Task: estimate the PBE, with faces that PET-OMat relaxed and DFT didn't result for CaTaB4 (P6/mmm).
Answer: E$_{form}$ (5 nm NP, MLFF-only slab relaxation) -0.398 eV per atom

Q: What does r2SCAN, with faces that PET-OMat relaxed and DFT didn't give for hexagonal GdPtP (P-6m2, #187) (face: (0 0 1))?
A: The E$_{form}$ (5 nm NP, MLFF-only slab relaxation) is -1.323 eV per atom.

Q: What does r2SCAN, with faces that PET-OMat relaxed and DFT didn't give for tetragonal UAsTe (P4/nmm, #129) (face: (0 0 1))?
A: The E$_{form}$ (5 nm NP, MLFF-only slab relaxation) is -0.902 eV per atom.

Task: estimate the r2SCAN, with faces that PET-OMat relaxed and DFT didn't result for rhombohedral BaCeN$_{2}$ (R-3m, #166).
Answer: E$_{form}$ (5 nm NP, MLFF-only slab relaxation) -1.186 eV per atom

Q: What does r2SCAN, with faces that PET-OMat relaxed and DFT didn't give for YTiNbO6 (Cm)?
A: The E$_{form}$ (5 nm NP, MLFF-only slab relaxation) is -3.293 eV per atom.

Task: estimate the r2SCAN, with faces that PET-OMat relaxed and DFT didn't result for trigonal BaGa$_{2}$H$_{2}$ (P-3m1, #164).
Answer: E$_{form}$ (5 nm NP, MLFF-only slab relaxation) -0.483 eV per atom

Q: What does r2SCAN, with faces that PET-OMat relaxed and DFT didn't give for rhombohedral NbVIn$_{2}$C (R3m, #160)?
A: The E$_{form}$ (5 nm NP, MLFF-only slab relaxation) is -0.209 eV per atom.

Q: What does r2SCAN, with faces that PET-OMat relaxed and DFT didn't give for tetragonal ZrS (zirconium monosulfide) (P4/nmm, #129)?
A: The E$_{form}$ (5 nm NP, MLFF-only slab relaxation) is -1.598 eV per atom.

Q: What does r2SCAN, with faces that PET-OMat relaxed and DFT didn't give for orthorhombic LiAlS$_{2}$ (lithium aluminum disulfide) (Pna2$_{1}$, #33)?
A: The E$_{form}$ (5 nm NP, MLFF-only slab relaxation) is -1.382 eV per atom.

Q: What does r2SCAN, with faces that PET-OMat relaxed and DFT didn't give for GdCuSi (P-6m2) (face: (0 0 1))?
A: The E$_{form}$ (5 nm NP, MLFF-only slab relaxation) is -0.494 eV per atom.

Task: estimate the r2SCAN, with faces that PET-OMat relaxed and DFT didn't result for B2 YZn (Pm-3m, #221) (face: (1 0 0)).
Answer: E$_{form}$ (5 nm NP, MLFF-only slab relaxation) -0.219 eV per atom

Task: estimate the r2SCAN, with faces that PET-OMat relaxed and DFT didn't result for thenardite-type cadmium orthosilicate (face: (0 1 0)).
Answer: E$_{form}$ (5 nm NP, MLFF-only slab relaxation) -2.006 eV per atom

Task: estimate the BEEF-vdW, with faces that PET-OMat relaxed and DFT didn't result for tetragonal YNbO4 (I41/a).
Answer: E$_{form}$ (5 nm NP, MLFF-only slab relaxation) -3.115 eV per atom

Q: What does r2SCAN+rVV10, with faces that PET-OMat relaxed and DFT didn't give for tetragonal KBa$_{2}$AlTe$_{4}$ (I-42m, #121) (face: (0 0 1))?
A: The E$_{form}$ (5 nm NP, MLFF-only slab relaxation) is -1.395 eV per atom.

Task: estimate the r2SCAN, with faces that PET-OMat relaxed and DFT didn't result for rhombohedral TlSbF$_{6}$ (thallium hexafluoroantimonate) (R-3, #148).
Answer: E$_{form}$ (5 nm NP, MLFF-only slab relaxation) -2.464 eV per atom

Task: estimate the r2SCAN, with faces that PET-OMat relaxed and DFT didn't result for tetragonal Ti$_{2}$CuSb$_{3}$ (P-4m2, #115).
Answer: E$_{form}$ (5 nm NP, MLFF-only slab relaxation) -0.220 eV per atom